Calculated properties

## SiO2(101) (α-cristobalite, 4.9 NH2/nm²), band of the N-H stretch of weakly hydrogen-bonded NH2 bonded to Hf and Si (the lower in wavenumber of 2 such; one mode per cell) at the reacting site after the step N-H* + Hf(NEtMe)4 → N-Hf(NEtMe)3* + HNEtMe, 1.6 nm² cell
rev-vdW-DF2 results
remark: one of several forms of this termination; the product may have lower forms
average length of the stretching bonds: 1.040 Å